| compound | space group | case | method | remark | result |
|---|---|---|---|---|---|
| tungsten | Pm-3n | Cd diffusing by the vacancy mechanism, occupying the W lattice site, associated with a missing W atom | optB86b-vdW on r²SCAN geometries | the same calculation in r2SCAN missed its lab check on differences between solutes | Q with thermal equilibrium vacancies 6.07 eV; activation energy of diffusion at a fixed vacancy concentration 2.46 eV |
| zirconium diboride | P6/mmm | Au diffusing by the vacancy mechanism, Zr-substitutional, in a pair with V_Zr, rich limits at Δμi = 0 or zero vacancy formation energy, whichever is reached first, without other compounds | PBEsol on r²SCAN geometries | the same calculation in r2SCAN missed its lab check; may not be converged with the cell's size; diffusion in real samples may be far faster | Q with thermal equilibrium vacancies (Zr-rich limit) 10.04 eV; Q with thermal equilibrium vacancies (B-rich limit) 6.80 eV |
| ZrC | Fm-3m | Co migration by the vacancy mechanism, on Zr's site, paired with a vacancy of Zr, rich limits set by the pure elements or spontaneous vacancies, ignoring other compounds | r²SCAN | this method missed its lab check; a lower path may be missing; diffusion in real samples may be far faster | Q with thermal equilibrium vacancies (Zr-rich limit) 9.25 eV; Q with thermal equilibrium vacancies (C-rich limit) 8.11 eV |
| vanadium aluminum carbide | P63/mmc | Os diffusing by the vacancy mechanism, occupying the Al lattice site, associated with a missing Al atom | RPBE on r²SCAN geometries | the same calculation in r2SCAN missed its lab check; diffusion in real samples may be far faster | Q with thermal equilibrium vacancies (relative to bulk Al) 3.93 eV |
| scandium trialuminide | Pm-3m | Sb diffusing by the vacancy mechanism, Al-substitutional, in a pair with V_Al, rich limits at Δμi = 0 or zero vacancy formation energy, whichever is reached first, without other compounds | RPBE on r²SCAN geometries | the same calculation in r2SCAN missed its lab check; diffusion in real samples may be far faster | Q with thermal equilibrium vacancies (Al-rich limit) 1.95 eV; Q with thermal equilibrium vacancies (Sc-rich limit) 1.37 eV |
| Ti2AlN | P63/mmc | Ca migration by the vacancy mechanism, on Al's site, paired with a vacancy of Al | r²SCAN | this method missed its lab check; diffusion in real samples may be far faster | Q with thermal equilibrium vacancies (relative to bulk Al) 3.82 eV |
| pentatitanium trisilicide | P63/mcm | K diffusing by the vacancy mechanism, Ti-substitutional, in a pair with V_Ti, rich limits at Δμi = 0 or zero vacancy formation energy, whichever is reached first, without other compounds | optB86b-vdW on r²SCAN geometries | the same calculation in r2SCAN missed its lab check; diffusion in real samples may be far faster | Q with thermal equilibrium vacancies (Ti-rich limit) 5.16 eV; Q with thermal equilibrium vacancies (Si-rich limit) 3.92 eV |
| titanium monosilicide | Pnma | Ir diffusing by the vacancy mechanism, on the Ti site, paired with a V_Ti, axes b < c < a, rich limits from the pure elements or spontaneous vacancy formation, competing phases ignored | RPBE on r²SCAN geometries | the same calculation in r2SCAN missed its lab check; diffusion in real samples may be far faster | Q with thermal equilibrium vacancies (Ti-rich limit) 5.66 eV; Q with thermal equilibrium vacancies (Si-rich limit) 4.18 eV |